Computed values

free-standing (001) slab of monoclinic (P21/c) ZrO$_{2}$ with 6 cation layers, after adsorption of 4 H$_{2}$O per 27 Å² on each of the two surfaces; one-shot HSE06 on r²SCAN+rVV10 orbitals and geometries (remark: not checked against measurements); relative energy (references: bulk monoclinic P21/c and free H$_{2}$O, 0 K) -187.0 meV per cation
adlayer of acac on Al-terminated RuAl(100), 1.07 nm² cell, acac: acetylacetonate; r²SCAN+rVV10//rev-vdW-DF2 (remark: not checked against measurements; lies above a mixture of thinner and denser layers in rev-vdW-DF2); mean formation energy per adsorbate at 1.9 per nm², referenced to CH$_{4}$(g), H$_{2}$O(g) and H$_{2}$(g) 3.49 eV
isolated neutral H–C atom pair, lowest-energy electronic solution found, vs. two non-interacting atoms; scalar-relativistic PBE0 (remark: not checked against measurements); V(r = 0.05 Å) 1333.9 eV; V(r = 0.07 Å) 867.6 eV; V(r = 0.1 Å) 535.6 eV; V(r = 0.125 Å) 390.4 eV; V(r = 0.15 Å) 298.5 eV; V(r = 0.2 Å) 190.3 eV
the gas-phase reaction In(dmamp)3 → In(dmamp)2 + dmamp, dmamp: 1-dimethylamino-2-methyl-2-propoxo; a collision-limit estimate on PBE0-D3(BJ) (remark: not checked against measurements); maximum possible log10 k∞ at 200 °C, k∞ in s⁻¹ -13.0; maximum possible log10 k∞ at 300 °C, k∞ in s⁻¹ -6.8; maximum possible log10 k∞ at 400 °C, k∞ in s⁻¹ -2.4
substrate-free 1L-TiS$_{3}$ with one adsorbed S atom; r²SCAN+rVV10 (remark: depends on the cell's size; not checked against measurements); binding energy of the free neutral atom to the sheet (positive if bound) 1.82 eV
titanium disilicide [Fddd], freestanding NW (wire axis ∥ [100], D = 0.75 nm), crystal axes a, b, c in increasing length, each repeating unit containing 15 atoms as Ti$_{5}$Si$_{10}$; PBEsol on rescaled r²SCAN geometries (remark: partly reconstructed from the ideal cut); DOS at E$_{F}$ 0.423 states/(eV atom)
periodic bulk crystal of LiF [Fm-3m], etch reaction LiF(s) + NMe3(g) → LiF(NMe3)(g); RPBE//r²SCAN+rVV10 (remark: only r2SCAN+rVV10 has a lab check's verdict); net reaction energy per atom removed 1.63 eV
Ir(111)-(2×2)-O (θ = 1/4, fcc sites), C atom (in C6H15O3Si; bonded to 3 H and C; 2.7 Å above the adsorbate-free surface's top heavy atom) of reacted Si(OEt)4 (split into C6H15O3Si (on Ir and O) and C2H5O (on Ir)), θ = 0.98 nm⁻²; r²SCAN ΔSCF on r²SCAN+rVV10 geometries (remark: not checked against measurements; other products may be lower); core-level C 1s binding-energy shift (relative to C bonded to 3 H and C in gaseous Si(OEt)4, after adding the adsorbate-free surface's work function) -0.56 eV; initial-state part of the C 1s shift (relative to C bonded to 3 H and C in gaseous Si(OEt)4, after adding the adsorbate-free surface's work function) 0.92 eV; final-state (screening) part of the C 1s shift (relative to C bonded to 3 H and C in gaseous Si(OEt)4, after adding the adsorbate-free surface's work function) -1.48 eV
a-HfO$_{2}$/a-In$_{3}$GaZn$_{2}$O$_{8}$ interface with a nearby oxygen vacancy, 2.9 Å into the amorphous In3GaZn2O8 from interface 1, total charge 0, reaction: the O vacancy + H2 → 2 H on its cations; DFT-r2SCAN (remark: one path at one site in one model; the reactants have a lower arrangement; not checked against measurements); activation energy of the forward reaction 1.11 eV; energy of reaction (final minus initial state) -0.04 eV
fluorinated monoclinic HfO2(-111), with 18.3 F per nm², one impact of a neutral 15 eV Ar atom, incident along the normal, on a line that passes 1.14 Å from F 1.0 Å above the top and 1.30 Å from Hf 0.5 Å below the top, slab at 0 K, depths below the host's highest atom, negative above it; r²SCAN molecular dynamics (remark: one trajectory, not a mean); projectile depth after 82.1 fs -1.14 angstrom; projectile depth after 127.1 fs -2.32 angstrom; projectile depth after 145.1 fs -2.90 angstrom; projectile depth after 163.1 fs -3.48 angstrom; projectile depth after 199.1 fs -4.67 angstrom
3C-carborundum, H–vacancy defect pair (H$_{i}$–V$_{C}$), 3C polytype, charge 0, spin 1/2, about C2v symmetry, nucleus: C with 4 Si at 1.87 to 1.89 Å, 1.87 Å from the atom with the most spin, mean of 4 alike; DD-PBE0 on HSE06 geometries; A$_{iso}$(¹³C) 7.45 MHz; ¹³C anisotropic hyperfine parameter b (A∥ = a + 2b) 2.09 MHz; Voronoi spin population of the atom 0.018 electrons
cyclic adsorbate cyclo[C(CHCH$_{2}$)CHCHCHCHCH] on a Ru(0001) slab; rev-vdW-DF2; change in zero-point vibrational energy (ZPVE) upon adsorption -0.08 eV; net atoms-in-molecules (AIM) charge of the adsorbate -0.61 e; work-function difference between the surface with and without the adsorbate, one adsorbate per 1.02 nm² -1.22 eV; highest harmonic vibrational frequency of the adsorbate 3067 cm-1